First-principles data

* BaAu3 (Pmmm): DFT-r2SCAN CIE 1976 lightness 74, a* (CIELAB colour) -1, yellowness (b*) 4, CIELAB chroma C* 4
* CaMg5Au6 (P2/m): DFT-r2SCAN CIE 1976 lightness 94, a* (CIELAB colour) 0.00, yellowness (b*) 1, CIELAB chroma C* 1
* La8AgIn2 (Immm): DFT-r2SCAN CIE 1976 lightness 83, a* (CIELAB colour) 0.00, yellowness (b*) 2, CIELAB chroma C* 2
* Ag2HgGeTe2S2 (Fmm2): r²SCAN+rVV10 CIE 1976 lightness 62, a* (CIELAB colour) 2, yellowness (b*) 3, CIELAB chroma C* 4